formula & system & functional & remark & result \\
\hline
fivefold-coordinated site on ScF3(100) & ligand transfer F* + BCl3 → Cl* + BFCl2, which hands Cl to a top Sc atom (originally bonded to 5 F), 1.62 nm² supercell & HSE06-D3(BJ)//r²SCAN+rVV10 & r2SCAN+rVV10 missed its lab check on barriers; a higher saddle may lie on the way; a lower path may exist & activation energy from the adsorbed state 0.33 eV; overall barrier height with desorption, max(E_j − E_i) for state j after state i 1.22 eV \\
amorphous HfO2 surface with OH at an areal density of 6.7 nm⁻² & C atom (bonded to 3 C) of intact adsorbed benzaldehyde, at a coverage of 0.84/nm² & r²SCAN ΔSCF on r²SCAN+rVV10 geometries & its lab check passed, but had no case like this; one small patch, and a learned potential made the glass & BE(C 1s) relative to E_vac of the surface prior to adsorption (single-line experimental calibration) 290.16 eV \\
wurtzite AlN doped with 16.7% Lu on the cation sites & (0001) film, +1% biaxial strain, Al40Lu8N48 SQS cell, homogeneous polarization switching via the h-BN-like structure & HSE06 on r²SCAN+rVV10 geometries & not checked against measurements & polarisation switching barrier 320.3 meV per formula unit \\
α-Al2O3(0001) slab with a fluorinated surface holding 15.3 F per nm² & ligand transfer F* + Al(CH3)3 → CH3* + AlF(CH3)2, which hands CH3 to a top Al atom (originally bonded to 3 O and 3 F), 1.37 nm² supercell & RPBE//r²SCAN+rVV10 & r2SCAN+rVV10 missed its lab check on barriers; a surface atom is also pulled from its site & activation energy from the adsorbed state 1.63 eV; transition-state energy relative to the separated reactants 1.87 eV; activation energy of the reverse reaction, measured from the adsorbed products 1.26 eV \\
the aqueous cleavage of the Ga-N bond of Ga(OH)2(H2O)-NHGa(OH)2(H2O) (a cluster model of GaN) by NH2OH (by its O) & 3 further explicit waters, etchant at 1 mol/L, a path on which the metal first binds the new group & ωB97M-V/SMD//B3LYP-D4 & this method missed its lab check; includes the metal's uptake of water; the metal may hold too few waters; forms with a further bridge, which can be much lower, were left out & relative Gibbs energy of the pre-reactive complex (25 °C, separated reactants as zero) -13.4 kJ/mol; first transition-state free energy referenced to the reactants at infinite separation (gallium–oxygen bond formation, 25 °C) 28.3 kJ/mol; ΔG(separated reactants → intermediate) at 25 °C, with the bond still intact and a new ligand other than water on the metal -12.3 kJ/mol; relative free energy of TS2 at 25 °C (Ga-N cleavage, separated reactants taken as zero) 44.4 kJ/mol; free energy of the product complex with respect to the isolated reactants at 25 °C -26.8 kJ/mol \\
the reaction N2H4* → NH2NH* + H* on Mo(321) & - & harmonic transition-state theory on rev-vdW-DF2 & this method missed its lab check on barriers & base-10 logarithm of the forward reaction rate constant in s⁻¹ at 200 °C 8.3; base-10 logarithm of the forward reaction rate constant in s⁻¹ at 300 °C 9.1; base-10 logarithm of the forward reaction rate constant in s⁻¹ at 400 °C 9.6; base-10 logarithm of the per-site reverse rate constant in s⁻¹ at 300 °C and unit coverages -1.5; log10 of the reactive uptake coefficient per gas-surface collision at T = 300 °C 0.0 \\
the gas-phase dissociation RuO2(OH)2⁺ → RuO(OH)2⁺ + O & - & ωB97M-V//ωB97X-D3(BJ) & not checked against measurements; unsure, as CCSD(T) disagrees & dissociation energy at 0 K 2.83 eV \\
(110) face of germanium capped with chlorine atoms & reaction SiH2Cl2(g) + Cl* → H* + SiHCl3(g) (exchange with a surface group; the two bonds swap partners) at a surface Ge atom, 1.36 nm² supercell & r²SCAN+rVV10 & includes the strain of a crowded layer & TS distance between the H and Ge atoms that become bonded 1.73 Å; TS distance between the Si and Cl atoms that become bonded 2.27 Å; d(H–Si) at the TS (bond cleaved) 1.79 Å; d(Ge–Cl) at the TS (bond cleaved) 2.36 Å; lower-bound estimate of the transition structure's imaginary frequency 133 cm-1 \\
4H-silicon carbide & Vac_Si-N_C, 4H polytype, charge -1, spin 1, on the hexagonal site of C and the quasi-cubic site of Si, about Cs symmetry, nucleus: Si with 4 C at 1.82 to 1.90 Å, 1.82 Å from the atom with the most spin, mean of 2 alike, the higher in isotropic coupling's size of 2 such & r²SCAN on HSE06 geometries & - & site spin magnetisation (Voronoi-cell integration) 0.003 electrons \\
pristine TiN(100) & reaction SiMe3(NHSiMe3) → C6H18NSi2* + H* (by C-H scission, with the H going to the surface's N; SiMe3(NHSiMe3) = hexamethyldisilazane), surface cell area 1.16 nm² & rev-vdW-DF2//r²SCAN+rVV10 & r2SCAN+rVV10 missed its lab check on barriers & activation barrier from the adsorbed state 1.10 eV; transition-state energy relative to the separated reactants 0.33 eV \\
gas-phase reaction RuH2(PF3)4 → RuH(PF3)4 + H & - & a collision-limit estimate on ωB97M-V//PBE0-D3(BJ) & not checked against measurements & upper bound on log10(k∞/s⁻¹) at 200 °C -19.2; upper bound on log10(k∞/s⁻¹) at 300 °C -13.0; upper bound on log10(k∞/s⁻¹) at 400 °C -8.6 \\
the gas-phase reaction TiCp(NMe2)3 + SiH4 → TiCpH(NMe2)2 + SiH3(NMe2) & - & CCSD(T)//PBE0-D3(BJ) & not checked against measurements & ΔH_rxn at 298 K 40.3 kJ/mol \\